Q: What does DD-r2SCAN give for sulfur substituting for oxygen next to gallium substituting for silicon (S_O–Ga_Si) in low quartz (SiO₂) (energetically preferred configuration in each charge state) (remark: depends on the cell's size; not checked against measurements)?
A: The P_min (q = +1, EF at VBM), lowest principal value of the elastic dipole tensor Pij (P > 0 for expansion) is -17.2 eV, the intermediate principal value of the force dipole tensor (elastic dipole, positive for dilation of the crystal) in the +1 charge state, EF at the valence band top is 0.5 eV and the P_max(q = +1, EF = E_VBM), largest eigenvalue of the elastic dipole tensor (positive = expansion) is 9.9 eV.

Task: estimate the HSE06 result for a vacant copper site next to chlorine substituting for oxygen (Va_Cu–Cl_O) in cuprite Cu₂O (energetically preferred configuration in each charge state) (remark: not checked against measurements).
Answer: P_min (q = 0), lowest principal value of the elastic dipole tensor Pij (P > 0 for expansion) 2.6 eV, intermediate principal elastic dipole component, charge 0 (sign convention: positive = expansive) 3.5 eV and largest principal value of the elastic dipole tensor in charge state 0 (positive for lattice expansion) 3.5 eV

Task: estimate the DD-r2SCAN result for niobium substituting for hafnium next to aluminum substituting for hafnium (Nb_Hf–Al_Hf) in monoclinic HfO₂ (energetically preferred configuration in each charge state) (remark: the supercell may bias an open shell's anisotropy; not checked against measurements).
Answer: P_min (q = -1, EF at VBM), lowest principal value of the elastic dipole tensor Pij (P > 0 for expansion) -20.6 eV, intermediate principal value of the force dipole tensor (elastic dipole, positive for dilation of the crystal) in the -1 charge state, EF at the valence band top -4.6 eV and P_max(q = -1, EF = E_VBM), largest eigenvalue of the elastic dipole tensor (positive = expansion) -1.9 eV

Task: estimate the r2SCAN result for zinc substituting for aluminum next to carbon substituting for nitrogen (Zn_Al–C_N) in AlN (energetically preferred configuration in each charge state) (remark: not checked against measurements).
Answer: P_min (q = -1, EF at VBM), lowest principal value of the elastic dipole tensor Pij (P > 0 for expansion) -0.5 eV, intermediate principal value of the force dipole tensor (elastic dipole, positive for dilation of the crystal) in the -1 charge state, EF at the valence band top 15.3 eV and P_max(q = -1, EF = E_VBM), largest eigenvalue of the elastic dipole tensor (positive = expansion) 15.3 eV

Q: What does HSE06 give for titanium substituting for silicon next to fluorine substituting for carbon (Ti_Si–F_C) in 4H-SiC (energetically preferred configuration in each charge state) (remark: not checked against measurements)?
A: The P_min (q = 0), lowest principal value of the elastic dipole tensor Pij (P > 0 for expansion) is 2.7 eV, the intermediate principal elastic dipole component, charge 0 (sign convention: positive = expansive) is 4.2 eV and the largest principal value of the elastic dipole tensor in charge state 0 (positive for lattice expansion) is 34.5 eV.

Task: estimate the DD-r2SCAN result for a vacant oxygen site next to calcium substituting for yttrium (Va_O–Ca_Y) in cubic Y₂O₃ (energetically preferred configuration in each charge state) (remark: not checked against measurements).
Answer: P_min (q = +1, EF at VBM), lowest principal value of the elastic dipole tensor Pij (P > 0 for expansion) 1.9 eV, intermediate principal value of the force dipole tensor (elastic dipole, positive for dilation of the crystal) in the +1 charge state, EF at the valence band top 3.1 eV and P_max(q = +1, EF = E_VBM), largest eigenvalue of the elastic dipole tensor (positive = expansion) 5.1 eV

Q: What does DD-r2SCAN give for Ta on Zr's site next to Y on Zr's site in monoclinic ZrO2 [P21/c] (in its lowest form at each charge) (remark: the supercell may bias an open shell's anisotropy; not checked against measurements)?
A: The P_min (q = -1, EF at VBM), lowest principal value of the elastic dipole tensor Pij (P > 0 for expansion) is 3.1 eV, the intermediate principal value of the force dipole tensor (elastic dipole, positive for dilation of the crystal) in the -1 charge state, EF at the valence band top is 4.4 eV and the P_max(q = -1, EF = E_VBM), largest eigenvalue of the elastic dipole tensor (positive = expansion) is 8.4 eV.

Task: estimate the r2SCAN result for As on Ge's site next to Sb on Ge's site in diamond-cubic Ge [Fd-3m] (in its lowest form at each charge).
Answer: P_min (q = 0), lowest principal value of the elastic dipole tensor Pij (P > 0 for expansion) 4.6 eV, intermediate principal elastic dipole component, charge 0 (sign convention: positive = expansive) 4.6 eV and largest principal value of the elastic dipole tensor in charge state 0 (positive for lattice expansion) 10.6 eV

Q: What does DD-r2SCAN give for interstitial Au in zinc-blende GaAs [F-43m] (in its lowest form at each charge)?
A: The P_min (q = +1, EF at VBM), lowest principal value of the elastic dipole tensor Pij (P > 0 for expansion) is 9.3 eV, the intermediate principal value of the force dipole tensor (elastic dipole, positive for dilation of the crystal) in the +1 charge state, EF at the valence band top is 11.4 eV and the P_max(q = +1, EF = E_VBM), largest eigenvalue of the elastic dipole tensor (positive = expansion) is 11.4 eV.

Task: estimate the HSE06 result for a chlorine interstitial defect next to substitutional sulfur (Clᵢ–S_Si) in Si (energetically preferred configuration in each charge state).
Answer: P_min (q = 0), lowest principal value of the elastic dipole tensor Pij (P > 0 for expansion) 4.3 eV, intermediate principal elastic dipole component, charge 0 (sign convention: positive = expansive) 8.4 eV and largest principal value of the elastic dipole tensor in charge state 0 (positive for lattice expansion) 24.8 eV

Q: What does PBEsol give for a germanium interstitial defect (Geᵢ) in cubic Sc₂O₃ [Ia3̄, #206] (in the most stable geometry along its diffusion pathway) (remark: not checked against measurements)?
A: The P_min (q = 0), lowest principal value of the elastic dipole tensor Pij (P > 0 for expansion) is 15.3 eV, the intermediate principal elastic dipole component, charge 0 (sign convention: positive = expansive) is 15.3 eV and the largest principal value of the elastic dipole tensor in charge state 0 (positive for lattice expansion) is 20.4 eV.

Task: estimate the HSE06 result for N on O's site next to interstitial Ga in beta-Ga2O3 [C2/m] (in its lowest form at each charge) (remark: not checked against measurements).
Answer: P_min (q = 0), lowest principal value of the elastic dipole tensor Pij (P > 0 for expansion) 22.1 eV, intermediate principal elastic dipole component, charge 0 (sign convention: positive = expansive) 23.3 eV and largest principal value of the elastic dipole tensor in charge state 0 (positive for lattice expansion) 30.0 eV

Q: What does HSE06 give for a lithium interstitial defect next to iron substituting for gallium (Liᵢ–Fe_Ga) in GaN (energetically preferred configuration in each charge state) (remark: not checked against measurements)?
A: The P_min (q = 0), lowest principal value of the elastic dipole tensor Pij (P > 0 for expansion) is 7.7 eV, the intermediate principal elastic dipole component, charge 0 (sign convention: positive = expansive) is 9.1 eV and the largest principal value of the elastic dipole tensor in charge state 0 (positive for lattice expansion) is 9.8 eV.

Task: estimate the r2SCAN result for silicon substituting for indium next to oxygen substituting for phosphorus (Si_In–O_P) in InP (energetically preferred configuration in each charge state).
Answer: P_min (q = +2, EF at VBM), lowest principal value of the elastic dipole tensor Pij (P > 0 for expansion) -10.7 eV, intermediate principal value of the force dipole tensor (elastic dipole, positive for dilation of the crystal) in the +2 charge state, EF at the valence band top -3.4 eV and P_max(q = +2, EF = E_VBM), largest eigenvalue of the elastic dipole tensor (positive = expansion) -1.5 eV

Q: What does HSE06 give for silicon on the nitrogen site next to hafnium substituting for silicon (Si_N–Hf_Si) in β-Si₃N₄ [P6₃/m, #176] (energetically preferred configuration in each charge state) (remark: the pair may not be bound; not checked against measurements)?
A: The P_min (q = -1, EF at VBM), lowest principal value of the elastic dipole tensor Pij (P > 0 for expansion) is 13.2 eV, the intermediate principal value of the force dipole tensor (elastic dipole, positive for dilation of the crystal) in the -1 charge state, EF at the valence band top is 19.4 eV and the P_max(q = -1, EF = E_VBM), largest eigenvalue of the elastic dipole tensor (positive = expansion) is 35.2 eV.

Q: What does PBEsol give for C on O's site next to a vacancy of O in ZrSiO4 [I41/amd] (in the lowest form on its migration path) (remark: not checked against measurements)?
A: The P_min (q = -2, EF at VBM), lowest principal value of the elastic dipole tensor Pij (P > 0 for expansion) is 5.9 eV, the intermediate principal value of the force dipole tensor (elastic dipole, positive for dilation of the crystal) in the -2 charge state, EF at the valence band top is 6.4 eV and the P_max(q = -2, EF = E_VBM), largest eigenvalue of the elastic dipole tensor (positive = expansion) is 8.7 eV.

Task: estimate the r2SCAN result for a vacant aluminum site next to yttrium substituting for aluminum (Va_Al–Y_Al) in θ-Al₂O₃ (in the most stable geometry along its diffusion pathway) (remark: a rival form or path lies close; not checked against measurements).
Answer: P_min (q = -3, EF at VBM), lowest principal value of the elastic dipole tensor Pij (P > 0 for expansion) -7.1 eV, intermediate principal value of the force dipole tensor (elastic dipole, positive for dilation of the crystal) in the -3 charge state, EF at the valence band top 19.6 eV and P_max(q = -3, EF = E_VBM), largest eigenvalue of the elastic dipole tensor (positive = expansion) 30.8 eV

Task: estimate the PBEsol result for Cd on Mg's site next to a vacancy of Mg in MgO [Fm-3m] (in the lowest form on its migration path) (remark: not checked against measurements).
Answer: P_min (q = -2, EF at VBM), lowest principal value of the elastic dipole tensor Pij (P > 0 for expansion) 10.8 eV, intermediate principal value of the force dipole tensor (elastic dipole, positive for dilation of the crystal) in the -2 charge state, EF at the valence band top 12.3 eV and P_max(q = -2, EF = E_VBM), largest eigenvalue of the elastic dipole tensor (positive = expansion) 13.6 eV

Task: estimate the HSE06 result for a gold interstitial defect (Auᵢ) in anatase TiO₂ (in the most stable geometry along its diffusion pathway) (remark: not checked against measurements).
Answer: P_min (q = +1, EF at VBM), lowest principal value of the elastic dipole tensor Pij (P > 0 for expansion) 13.0 eV, intermediate principal value of the force dipole tensor (elastic dipole, positive for dilation of the crystal) in the +1 charge state, EF at the valence band top 14.6 eV and P_max(q = +1, EF = E_VBM), largest eigenvalue of the elastic dipole tensor (positive = expansion) 15.7 eV

Q: What does HSE06 give for Mg on C's site next to Si on C's site in C [Fd-3m] (in its lowest form at each charge)?
A: The P_min (q = 0), lowest principal value of the elastic dipole tensor Pij (P > 0 for expansion) is 10.7 eV, the intermediate principal elastic dipole component, charge 0 (sign convention: positive = expansive) is 60.8 eV and the largest principal value of the elastic dipole tensor in charge state 0 (positive for lattice expansion) is 60.8 eV.

Task: estimate the DD-r2SCAN result for Cd on Ga's site next to N on P's site in zinc-blende GaP [F-43m] (in its lowest form at each charge) (remark: not checked against measurements).
Answer: P_min (q = -1, EF at VBM), lowest principal value of the elastic dipole tensor Pij (P > 0 for expansion) -8.0 eV, intermediate principal value of the force dipole tensor (elastic dipole, positive for dilation of the crystal) in the -1 charge state, EF at the valence band top -8.0 eV and P_max(q = -1, EF = E_VBM), largest eigenvalue of the elastic dipole tensor (positive = expansion) -5.0 eV

Q: What does HSE06 give for nitrogen substituting for oxygen next to hafnium substituting for germanium (N_O–Hf_Ge) in α-quartz GeO₂ [P3₁21, #152] (energetically preferred configuration in each charge state) (remark: the supercell may bias an open shell's anisotropy; not checked against measurements)?
A: The P_min (q = +1, EF at VBM), lowest principal value of the elastic dipole tensor Pij (P > 0 for expansion) is -4.8 eV, the intermediate principal value of the force dipole tensor (elastic dipole, positive for dilation of the crystal) in the +1 charge state, EF at the valence band top is 3.0 eV and the P_max(q = +1, EF = E_VBM), largest eigenvalue of the elastic dipole tensor (positive = expansion) is 10.2 eV.

Q: What does r2SCAN give for a fluorine interstitial defect next to zinc substituting for indium (Fᵢ–Zn_In) in c-In₂O₃ (energetically preferred configuration in each charge state) (remark: the pair may not be bound; not checked against measurements)?
A: The P_min (q = -2, EF at VBM), lowest principal value of the elastic dipole tensor Pij (P > 0 for expansion) is 1.0 eV, the intermediate principal value of the force dipole tensor (elastic dipole, positive for dilation of the crystal) in the -2 charge state, EF at the valence band top is 4.2 eV and the P_max(q = -2, EF = E_VBM), largest eigenvalue of the elastic dipole tensor (positive = expansion) is 5.5 eV.

Task: estimate the HSE06 result for a nickel interstitial defect (Niᵢ) in sinoite (Si₂N₂O) (in the most stable geometry along its diffusion pathway) (remark: a rival form or path lies close; the supercell may bias an open shell's anisotropy; not checked against measurements).
Answer: P_min (q = +1, EF at VBM), lowest principal value of the elastic dipole tensor Pij (P > 0 for expansion) -5.0 eV, intermediate principal value of the force dipole tensor (elastic dipole, positive for dilation of the crystal) in the +1 charge state, EF at the valence band top -3.3 eV and P_max(q = +1, EF = E_VBM), largest eigenvalue of the elastic dipole tensor (positive = expansion) -0.9 eV

Q: What does r2SCAN give for the vacancy next to substitutional indium (Va_Nb–In_Nb) in Nb (in the most stable geometry along its diffusion pathway) (remark: a rival form or path lies close; the same calculation in PBEsol missed its lab check)?
A: The algebraically smallest eigenvalue of Pij, the elastic dipole tensor (positive if the crystal expands) is -7.8 eV, the second-largest principal component of the elastic dipole tensor (positive if the defect expands the lattice) is -3.9 eV and the P1 (elastic dipole principal values ordered P1 ≥ P2 ≥ P3, positive for dilatation of the crystal) is -3.9 eV.

Q: What does HSE06 give for cadmium substituting for gallium (Cd_Ga) in CuAu-type In₀.₅Ga₀.₅As (ordered alloy, lowest-energy configuration for each charge state) (remark: not checked against measurements)?
A: The P_min (q = -1, EF at VBM), lowest principal value of the elastic dipole tensor Pij (P > 0 for expansion) is 3.5 eV, the intermediate principal value of the force dipole tensor (elastic dipole, positive for dilation of the crystal) in the -1 charge state, EF at the valence band top is 3.5 eV and the P_max(q = -1, EF = E_VBM), largest eigenvalue of the elastic dipole tensor (positive = expansion) is 5.2 eV.

Task: estimate the HSE06 result for a hydrogen interstitial defect next to phosphorus substituting for tellurium (Hᵢ–P_Te) in CdTe (energetically preferred configuration in each charge state) (remark: not checked against measurements).
Answer: P_min (q = 0), lowest principal value of the elastic dipole tensor Pij (P > 0 for expansion) -1.4 eV, intermediate principal elastic dipole component, charge 0 (sign convention: positive = expansive) -1.4 eV and largest principal value of the elastic dipole tensor in charge state 0 (positive for lattice expansion) 0.4 eV

Q: What does DD-r2SCAN give for beryllium substituting for aluminum next to beryllium substituting for aluminum (Be_Al–Be_Al) in AlAs (energetically preferred configuration in each charge state) (remark: not checked against measurements)?
A: The P_min (q = 0), lowest principal value of the elastic dipole tensor Pij (P > 0 for expansion) is -14.0 eV, the intermediate principal elastic dipole component, charge 0 (sign convention: positive = expansive) is -4.3 eV and the largest principal value of the elastic dipole tensor in charge state 0 (positive for lattice expansion) is 0.2 eV.

Task: estimate the DD-r2SCAN result for an oxygen interstitial next to germanium substituting for lanthanum (Oᵢ–Ge_La) in A-La₂O₃ (energetically preferred configuration in each charge state) (remark: the pair may not be bound; not checked against measurements).
Answer: P_min (q = +1, EF at VBM), lowest principal value of the elastic dipole tensor Pij (P > 0 for expansion) -12.5 eV, intermediate principal value of the force dipole tensor (elastic dipole, positive for dilation of the crystal) in the +1 charge state, EF at the valence band top -5.8 eV and P_max(q = +1, EF = E_VBM), largest eigenvalue of the elastic dipole tensor (positive = expansion) 5.3 eV

Task: estimate the HSE06 result for tungsten substituting for hafnium next to silicon substituting for hafnium (W_Hf–Si_Hf) in ordered Hf₀.₅Zr₀.₅O₂ [Pc, #7] (ordered alloy, lowest-energy configuration for each charge state) (remark: the supercell may bias an open shell's anisotropy; not checked against measurements).
Answer: P_min (q = 0), lowest principal value of the elastic dipole tensor Pij (P > 0 for expansion) -10.6 eV, intermediate principal elastic dipole component, charge 0 (sign convention: positive = expansive) 0.0 eV and largest principal value of the elastic dipole tensor in charge state 0 (positive for lattice expansion) 8.1 eV